hybrid DFT (HSE06) predicts that interstitial Rh in monoclinic HfO2 (space group P21/c) (net spin 0 μB at charge +1 and 1 μB at charge 0) (remark: one charge is never the lowest (negative U); a lower electronic state was found; the host also self-traps holes; such barriers missed their lab check, and real ones can be far lower) has a classical hole-capture energy barrier from the crossing of the configuration-coordinate curves, initial charge 0 of 1.60 eV and a ΔE_b for h⁺ capture (Marcus), initial charge state 0 of 1.37 eV.